Simulation summary

Task: estimate the PBEsol on r²SCAN+rVV10 geometries result for (001)-oriented polar orthorhombic Hf₀.₅Zr₀.₅O₂ (space group Pca2_1) between short-circuited oxygen-terminated RuO₂(100) electrodes (8 cation planes thick, ordered alloy, rutile RuO2 strained to fit the film, abrupt single-domain model, polarization counted from cubic fluorite, with 1/2 N added for each outermost cation at its top interface, polarized away from the top interface) (remark: the same calculation in HSE06 missed its lab check; sensitive to spin).
Answer: electron barrier (interface that the polarization points away from) 2.93 eV, electron barrier (interface that the polarization points toward) 1.72 eV, hole barrier (interface that the polarization points away from) 1.09 eV and hole barrier (interface that the polarization points toward) 2.30 eV

Q: What does B3LYP-D4/C-PCM give for the second intermediate in the aqueous cleavage of the B-O bond of B(OH)2-OSi(OH)3 (a cluster model of borosilicate glass) by HF (2 further explicit waters, etchant at 1 mol/L, associative path; at this point: adduct)?
A: The B-O distance (bond to the leaving group) is 1.623 Å, the B-F distance (new bond) is 1.408 Å and the angle between the new bond and the bond to the leaving group is 103 degrees.

Q: What does PBEsol ΔSCF on r²SCAN+rVV10 geometries give for an F atom (bonded to Hf of the surface) of reacted MoF6 (split into F4Mo (on Hf and O) and 2 × F (on Hf)) on bare monoclinic-phase HfO₂ (001) substrate (adsorbed at an areal density of 0.95/nm²) (remark: not checked against measurements; the surface is metastable, as it has a lower form; other products may be lower)?
A: The core-level F 1s binding-energy shift (relative to F bonded to Mo in gaseous MoF6) is -3.35 eV.

Task: estimate the r²SCAN with semicore states result for a Ga atom (bonded to 4 O at 1.80 to 1.87 Å) in amorphous Ga-Zn oxide (Ga:Zn = 2:1) (defect-free, quenched sample 4) (remark: such values missed their lab check; a learned potential made the glass).
Answer: quadrupole coupling C_Q of ⁷¹Ga 14.3 MHz